DFT results

Formula	Symmetry	Case	Functional	Density of states N(E) averaged over approximately EF ± 0.4 eV [states/eV per atom]
W2MoReS8	Pmm2	on the lattice of W2MoReSe8	r2SCAN+rVV10	0.229